Simulation summary

r²SCAN on HSE06 geometries run on ordered Hf0.5Zr0.5O2 (space group Pc), Mn atom occupying a Hf lattice site (MnHf), polar orthorhombic phase, Hf and Zr in alternate (001) planes, charge +1, spin 2, about C1 symmetry, nucleus: Hf with 7 O at 2.02 to 2.35 Å, 3.32 Å from the atom with the most spin (remark: hardly checked against measurements for such a metal; a state with opposed spins is lower; the ground state is unsure; the isotropic part lacks core polarization) finished: isotropic ¹⁷⁷Hf hyperfine coupling a = 2.71 MHz, axial ¹⁷⁷Hf hyperfine coupling b (A∥ = a + 2b) = 0.26 MHz
optB88-vdW//rev-vdW-DF2 run on reaction AlH3(N(CH3)3)* → AlH2(N(CH3)3)* + H* on Al/Cu-terminated θ-CuAl2(101) (remark: this method puts whole depositions too far uphill; a bond is so stretched that an adsorbate may be little more than its pieces) finished: reaction energy (each species adsorbed separately) = -0.21 eV